Computed values

Compound & Symmetry & Case & Method & Remark & Defect formation energy [eV] \\
\hline
CoPt9Sn2 & P4/mmm & neutral cobalt on the tin site, relative to the pure elements, supercell of 24 atoms & DFT-PBEsol & not the ground state & 1.81 \\
BaFeRhAs2 & I-4m2 & neutral iron vacancy, relative to the pure elements, supercell of 25 atoms & MACE-MPA-0 (machine-learned potential) & - & 0.52 \\
Ta4Al2CN & P-3m1 & neutral nitrogen vacancy, relative to the pure elements, supercell of 32 atoms & hybrid DFT (HSE06) & doubtful: it includes the strain energy of another functional's geometry & 1.82 \\
Si11C & P-4m2 & neutral C vacancy, 48-atom cell, Si-rich & MACE-MPA-0 (machine-learned potential) & doubtful & 1.93 \\
Sc2HfFe9 & R-3m & neutral iron vacancy (site 2 of 3), relative to the pure elements, supercell of 36 atoms & MACE-MPA-0 (machine-learned potential) & - & 1.59 \\
FePtNi2 & P4/mmm & neutral Fe-on-Ni antisite, 32-atom cell, from the pure elements & BEEF-vdW & doubtful: it includes the strain energy of another functional's geometry & 0.10 \\
LaPtBi & P63mc & neutral La vacancy, 54-atom cell, from the pure elements & r2SCAN+SOC & doubtful: it includes the strain energy of another functional's geometry & 3.69 \\
Zr5TiZn4 & P4/mmm & neutral titanium vacancy, relative to the pure elements, supercell of 40 atoms & r2SCAN+SOC & doubtful: it includes the strain energy of another functional's geometry & 2.04 \\
ZrTaS2Te2 & P3m1 & neutral tellurium vacancy (next to 3 Ta), relative to the pure elements, supercell of 24 atoms & r2SCAN+D3(BJ) & - & 1.67 \\
Sc2Cu3Al & P6_3/mmc & neutral aluminum vacancy, relative to the pure elements, supercell of 36 atoms & DFT-PBEsol & - & 2.70 \\
Au4FBr3 & Cmm2 & neutral F vacancy, 32-atom cell, from the pure elements & TM & doubtful: it includes the strain energy of another functional's geometry & 2.87 \\
Mn2FeInN & P4/mmm & neutral indium vacancy, relative to the pure elements, supercell of 30 atoms & DFT (r2SCAN) & - & 0.99 \\
Ge5Si5C2 & P1 & neutral Ge vacancy (site 1 of 5), 48-atom cell, from the pure elements & PET-OMAD-S (machine-learned potential) & - & -0.10 \\
GeSi2 & Amm2 & neutral silicon vacancy (site 4 of 4), 36-atom cell, Ge-rich growth conditions & LAK & doubtful: it includes the strain energy of another functional's geometry & 3.41 \\
V2SiN2S2 & P-6m2 & neutral Si interstitial, 28-atom cell, from the pure elements & PET-OMat-S (machine-learned potential) & - & 6.27 \\
IrO2 & P42/mnm & neutral O vacancy, 24-atom cell, Ir-rich & PET-MAD-S 1.6 (machine-learned potential) & - & 2.63 \\